Computed values

PBE0-D3(BJ)//ωB97X-D3(BJ) run on SFCl⁻ + F dissociation channel of electron attachment to an isolated SF₂Cl molecule (remark: not checked against measurements) finished: 0 K thermochemical threshold energy = 0.38 eV
CCSD(T)//ωB97X-D3(BJ) run on gas-phase dissociative ionization e⁻ + SiMe2(OEt) → SiMe(OEt)⁺ + CH3 + 2 e⁻ (remark: not checked against measurements) finished: 0 K thermochemical threshold energy = 10.04 eV
r2SCAN-D4//ωB97X-D3(BJ) run on reaction BiBr₃(g) + e⁻ → BiBr₂⁺(g) + Br(g) + 2e⁻ (remark: not checked against measurements) finished: 0 K thermochemical threshold energy = 10.70 eV
ωB97M-V//ωB97X-D3(BJ) run on gas-phase ion-pair formation e⁻ + LaCl3(NCMe) → LaCl3⁻ + MeCN⁺ + e⁻, NCMe: acetonitrile (remark: not checked against measurements) finished: 0 K thermochemical threshold energy = 11.66 eV
ωB97M-V//ωB97X-D3(BJ) run on gas-phase dissociative electron attachment e⁻ + V(NEtMe)3 → V(NEtMe)2⁻ + NEtMe (remark: not checked against measurements) finished: 0 K thermochemical threshold energy = 2.77 eV
PBE0-D3(BJ)//ωB97X-D3(BJ) run on gas-phase ion-pair formation e⁻ + MoCp2H2 → MoCpH2⁺ (rearranged) + Cp⁻ + e⁻ (remark: not checked against measurements) finished: 0 K thermochemical threshold energy = 9.77 eV
B2GP-PLYP-D3(BJ)//ωB97X-D3(BJ) run on the gas-phase ion-pair formation e⁻ + AlCl(NiPr2) → AlCl⁻ + NiPr2⁺ (rearranged) + e⁻ (remark: not checked against measurements) finished: 0 K thermochemical threshold energy = 6.86 eV
B2GP-PLYP-D3(BJ)//ωB97X-D3(BJ) run on reaction SOCl₂(g) + e⁻ → SOCl(g) + Cl⁻(g) (remark: not checked against measurements) finished: 0 K thermochemical threshold energy = -1.42 eV
B2GP-PLYP-D3(BJ)//ωB97X-D3(BJ) run on NCO⁻ + SiH₃ fragmentation channel in DEA to gaseous SiH₃(NCO) (remark: not checked against measurements) finished: 0 K thermochemical threshold energy = 1.46 eV
B2GP-PLYP-D3(BJ)//ωB97X-D3(BJ) run on the gas-phase ion-pair formation e⁻ + CoCl2(PH3) → CoCl2⁻ + PH3⁺ + e⁻ (remark: not checked against measurements; spin-contaminated) finished: 0 K thermochemical threshold energy = 7.69 eV
PBE0-D3(BJ)//ωB97X-D3(BJ) run on ZrS⁻ + S dissociation channel of electron attachment to an isolated ZrS₂ molecule (remark: not checked against measurements) finished: 0 K thermochemical threshold energy = 3.77 eV
ωB97M-V//ωB97X-D3(BJ) run on gas-phase dissociative electron attachment e⁻ + NEtMe2 → (CH3)2NCHCH3⁻ + H, parent molecule: ethyldimethylamine (remark: not checked against measurements) finished: 0 K thermochemical threshold energy = 4.19 eV
B2GP-PLYP-D3(BJ)//ωB97X-D3(BJ) run on gas-phase electron-impact dissociative ionization TaF₂(OH) + e⁻ → OH⁺ + TaF₂ + 2e⁻ (remark: not checked against measurements; a ground state's spin is unsure) finished: 0 K thermochemical threshold energy = 18.57 eV
r2SCAN-D4//ωB97X-D3(BJ) run on gas-phase dissociative electron attachment e⁻ + CH2=C=O → CH2C⁻ + O, parent molecule: ketene (remark: not checked against measurements) finished: 0 K thermochemical threshold energy = 6.85 eV
ωB97M-V//ωB97X-D3(BJ) run on the gas-phase dissociative electron attachment e⁻ + TiH(NHMe)3 → TiH(NHMe)2 + NHMe⁻ (remark: not checked against measurements) finished: 0 K thermochemical threshold energy = 3.11 eV
ωB97M-V//ωB97X-D3(BJ) run on gas-phase dissociative electron attachment e⁻ + ZnMeF → ZnF + CH3⁻ (remark: not checked against measurements) finished: 0 K thermochemical threshold energy = 3.23 eV
ωB97M-V//ωB97X-D3(BJ) run on SI₂⁻ + O dissociation channel of electron attachment to an isolated SOI₂ molecule (remark: not checked against measurements) finished: 0 K thermochemical threshold energy = 1.57 eV
CCSD(T)//ωB97X-D3(BJ) run on gas-phase dissociative ionization e⁻ + BCl2(NMe2) → BCl(NMe2) + Cl⁺ + 2 e⁻ (remark: not checked against measurements) finished: 0 K thermochemical threshold energy = 18.02 eV
r2SCAN-D4//ωB97X-D3(BJ) run on SnHCl₂⁻ + Cl dissociation channel of electron attachment to an isolated SnHCl₃ molecule (remark: not checked against measurements) finished: 0 K thermochemical threshold energy = 0.52 eV
ωB97M-V//ωB97X-D3(BJ) run on the gas-phase ion-pair formation e⁻ + PtBr(CO) → PtBr⁻ + CO⁺ + e⁻ (remark: not checked against measurements; unsure, as CCSD(T) disagrees; includes a large, rough spin-orbit shift) finished: 0 K thermochemical threshold energy = 14.55 eV
PBE0-D3(BJ)//ωB97X-D3(BJ) run on the gas-phase ion-pair formation e⁻ + iPrNH2 → NHiPr⁺ (rearranged) + H⁻ + e⁻, parent molecule: isopropylamine (remark: not checked against measurements) finished: 0 K thermochemical threshold energy = 8.35 eV
ωB97M-V//ωB97X-D3(BJ) run on gas-phase dissociative ionization e⁻ + MgCp2 → MgCp⁺ + Cp + 2 e⁻ (remark: not checked against measurements) finished: 0 K thermochemical threshold energy = 9.96 eV
B2GP-PLYP-D3(BJ)//ωB97X-D3(BJ) run on gas-phase ion-pair process e⁻ + NbO₂(OH) → NbO₂⁺ + OH⁻ + e⁻ (remark: not checked against measurements) finished: 0 K thermochemical threshold energy = 10.88 eV
r2SCAN-D4//ωB97X-D3(BJ) run on gas-phase dissociative electron attachment e⁻ + BMe(OH2) → B(OH2) + CH3⁻ (remark: not checked against measurements) finished: 0 K thermochemical threshold energy = 3.69 eV